Computed values

formula & system & functional & remark & result \\
\hline
dissociation of adsorbed CH$_{2}$CNH into CH$_{2}$CN* and H* on Si-terminated NiSi$_{2}$(111) & - & optB88-vdW//rev-vdW-DF2 & the same calculation in rev-vdW-DF2 missed its lab check & activation barrier from the adsorbed reactant 1.52 eV; energy of the transition state relative to the gas-phase reactant -0.47 eV \\
reaction Ir(EtCp)(chd)* → Ir(chd)* + (EtCp)* on Ir(111) precovered with 1.2 (EtCp) per nm² & 1.61 nm² cell, chd: 1,3-cyclohexadiene & r2SCAN+rVV10//rev-vdW-DF2 & the same calculation in rev-vdW-DF2 missed its lab check on clean surfaces' barriers; DFT didn't follow the whole path; the saddle is mainly another motion than the bond's breaking & activation barrier from the adsorbed reactant 0.64 eV \\
the reaction Rh(cod)* → Rh(cyclo[CH2CH2CHCHCH2CHCHCH])* + H* on Rh(111) precovered with 4.0 N per nm² & 1.01 nm² cell, cod: 1,5-cyclooctadiene & r2SCAN+rVV10//rev-vdW-DF2 & the same calculation in rev-vdW-DF2 missed its lab check on clean surfaces' barriers; the barrier may be too low, as DFT didn't follow the whole path; the slab's lower magnetic state isn't used & activation barrier from the adsorbed reactant 1.15 eV; reverse activation barrier from the separately adsorbed products 0.62 eV; energy of the transition state less that on the clean surface, both relative to the gas -0.03 eV \\
decomposition step of surface-bound cyclic CH(CH$_{2}$CH$_{3}$)CH$_{2}$CH$_{2}$CH$_{2}$CH$_{2}$ to cyclic C(CH$_{2}$CH$_{3}$)CH$_{2}$CH$_{2}$CH$_{2}$CH$_{2}$ plus adsorbed H on Ru(10$\bar{1}$5) & - & rev-vdW-DF2 & this method missed its lab check & activation barrier from the adsorbed reactant 0.42 eV; energy of the transition state relative to the gas-phase reactant -0.64 eV \\
the reaction cyclo[C(CCH)CCHCHCH]* → cyclo[C(CC)CCHCHCH]* + H* on Al/Ni-terminated NiAl(110) & - & r2SCAN+rVV10//rev-vdW-DF2 & the same calculation in rev-vdW-DF2 missed its lab check & activation barrier from the adsorbed reactant 1.04 eV \\
reaction Mo((CH3)3CN)(NH3)* → Mo((CH3)3CN)(NH2)* + H* on Mo/N-terminated β-Mo2N(001) & - & RPBE//rev-vdW-DF2 & the program warned about an electronic state & activation barrier from the adsorbed reactant 0.39 eV \\
scission of surface-bound MoO(C$_{2}$H$_{4}$)F$_{3}$ into surface-bound MoOF$_{3}$ and C$_{2}$H$_{4}$ on Mo(110) & - & r2SCAN+rVV10//rev-vdW-DF2 & the same calculation in rev-vdW-DF2 missed its lab check & activation barrier from the adsorbed reactant 0.19 eV \\
the reaction SiHCH2CHCH2* → CH2CHCH2* + SiH* on Ni-terminated δ-Ni2Si(100) (axes b < a < c) & - & optB88-vdW//rev-vdW-DF2 & the same calculation in rev-vdW-DF2 missed its lab check & activation barrier from the adsorbed reactant 0.70 eV \\